First-principles data

H interstitial in an amorphous In-Zn mixed oxide (In:Zn = 5:1 by moles of metal), site average; r2SCAN meta-GGA (remark: a learned potential made the glass; not checked against measurements; leaves out levels buried in the valence band, so may be too shallow; some of its traps are shallow in r2SCAN, and may ionise in a larger cell); filled Kohn-Sham defect level relative to the conduction band minimum (charge -1, as a hydroxyl beside two trapped electrons) -0.03 eV
gas-phase ion-pair formation e⁻ + AsH2(NHtBu) → AsH(NHtBu)⁺ + H⁻ + e⁻; ωB97M-V//ωB97X-D3(BJ) (remark: not checked against measurements); 0 K thermochemical threshold energy 8.79 eV
SiCl4(ads) → SiCl3(ads) + Cl(ads) on the Mo(110) surface; harmonic transition-state theory on optB88-vdW//rev-vdW-DF2 (remark: the same calculation in rev-vdW-DF2 missed its lab check on barriers; the saddle is mainly another motion than the bond's breaking; further bonds break past the saddle); log10(k1/s⁻¹), forward step, T = 200 °C 11.7; log10(k1/s⁻¹), forward step, T = 300 °C 11.9; log10(k1/s⁻¹), forward step, T = 400 °C 12.0; log10 of the site-normalized backward rate constant in s⁻¹ at unit coverages, 300 °C -11.9; log10 of the fraction of gas-phase collisions with the surface that lead to reaction at 300 °C 0.0
aqueous-phase B–O bond-breaking reaction between HF and [BF(OH)2-OH]⁻, 1 M etchant, +3 explicit H2O, dissociative route; LC-ωPBE-D3(BJ)/SMD//B3LYP-D4 (remark: this method missed its lab check); ΔG‡(25 °C, largest rise from reactants or any earlier minimum) 35.8 kJ/mol; common logarithm of the transition-state theory (TST) rate per bond per second in 1 molar etchant at 25 °C 6.5